DFT results

Formula & Symmetry & System & Theory & Remark & net spin moment [μB per atom] \\
\hline
O$_{6}$Si$_{2}$V & C2/c & (001) surface, film 10.0 angstroms in thickness & HSE12s & - & 0.11 \\
NiPt$_{2}$Ru$_{3}$ & Cm & (010) surface, film 4.1 angstroms in thickness & PBEsol & - & 0.23 \\
Co$_{3}$GaOs & Cm & - & PBEsol+SOC & - & 0.09 \\
Ba$_{3}$O$_{8}$PbV$_{2}$ & Amm2 & - & HSE06 & - & 0.14 \\
Al$_{4}$Fe$_{3}$Mn$_{2}$ & - & (10$\bar{1}$0) thin film, thickness: approx. 14 Å, indexing: ordered cell & optB88-vdW & - & 0.90 \\
CoCu$_{4}$ & - & (0001) thin film, t$_{film}$ ≈ 10 Å, surface ∥ parent {111}_cubic, outermost Cu → Ag & HSE06 & - & 0.41 \\
RbNiBr3 & P63/mmc & (10-10) surface, 18.8 Å film & WC & not the ground state & 0.40 \\
Ta6Fe7 & R-3m & (10-11) surface, 12.3 Å film & optPBE-vdW & - & 0.83 \\
MnSe & P6$_{3}$/mmc & (11$\bar{2}$0) surface, film 9.4 angstroms in thickness & PBEsol & not the ground state & 1.97 \\
Co$_{3}$FeGe & Cmcm & - & r²SCAN & - & 1.52 \\
BCCoGd & Cc & - & PBEsol & - & 1.73 \\
InIr$_{4}$TlU$_{4}$ & P4/m & - & r²SCAN & - & 0.78 \\
Cu$_{2}$LaO$_{4}$ & I4$_{1}$/a & - & PBEsol & - & 0.12 \\
BaY2NiO5 & Immm & (100) surface, 7.5 Å film & PBEsol & not the ground state; doubtful: two programs disagree under PBEsol & 0.22 \\
Ni$_{3}$Pt$_{2}$ & I4/mmm & (101) surface, film 10.6 angstroms in thickness & r²SCAN & - & 0.63 \\
Co$_{3}$Fe$_{5}$NiPd & P4mm & (110) surface, film 5.7 angstroms in thickness & vdW-DF & - & 2.03 \\
Pt4Ni5 & - & (100) film, about 8 Å thick ({110} on the underlying cubic axes), with Cu for the outermost Ni & HSEsol & doubtful: the cells may be in different spin or electronic states, so their differences needn't come from the stated change & 0.44 \\
O$_{8}$RhSe$_{2}$ & C2/m & - & HSE06+D3(BJ) & - & 0.09 \\
Al$_{2}$FeMn & Cmcm & (110) surface, film 12.2 angstroms in thickness & PBEsol & - & 0.81 \\
Fe$_{4}$Si$_{2}$Zr & P4$_{2}$/mnm & - & PBEsol & - & 0.43 \\
Fe$_{3}$Ga & - & (10$\bar{1}$0) thin film, thickness ~13 Å, Ti replacing the outermost Fe atoms & PBEsol & doubtful & 1.18 \\
Ta3VPt8Ni4 & I222 & - & PBEsol & - & 0.01 \\
Fe$_{5}$GaTi$_{4}$ & P4/mmm & (101) surface, film 11.4 angstroms in thickness & r²SCAN+rVV10 & doubtful: the run may have ended in a false, metastable or unconverged electronic or spin state & 0.38 \\
CaFeNiAs2 & I-4m2 & (100) surface, 4.0 Å film & PBEsol & not the ground state; doubtful: this method may have relaxed the cell to another structure than the given one & 0.39 \\
BaNbO$_{6}$Rh & P312 & - & r²SCAN & - & 0.22 \\
TaTi2O6 & P42/mnm & (001) surface, 8.9 Å film & PBEsol & - & 0.11 \\
MnO$_{8}$Pt$_{3}$ & R$\bar{3}$m & nanosheet, layer number N = 1 & PBEsol+SOC & not the ground state & 0.25 \\
Fe$_{2}$NiPt & I$\bar{4}$m2 & (100) surface, film 5.5 angstroms in thickness & HSE06 & - & 2.01 \\
CuDyOSe & P4/nmm & - & PBEsol & not the ground state & 1.25 \\
La$_{3}$Mn$_{2}$O$_{14}$Sb$_{3}$ & R$\bar{3}$m & - & PBEsol & - & 0.45 \\
IrO$_{3}$Sr$_{2}$ & - & (100) thin film, thickness ≈ 7 Å, indices referred to the ordered cell, Co substituted for the outermost Ir & r²SCAN & - & 0.28 \\
CuNiO$_{2}$ & C2/m & (100) surface, film 4.8 angstroms in thickness & r²SCAN & doubtful & 0.25 \\